Simulation summary

At the r²SCAN + T-matrix and Boltzmann transport level, $\mathrm{As_{Si}}$ in beta-Si$_{3}$N$_{4}$ (defect charge -3, off-center As resembling an interstitial next to a vacancy, scattering by free carriers excluded, 1e20 defects per cm³, mean over crystal directions) (remark: this method missed its lab check on dopants that give free carriers; the defect's scattering is probably a little low; this method makes the pure crystal's conductivity far too high) shows an increase in thermal resistivity at room temperature of 11 m K/kW.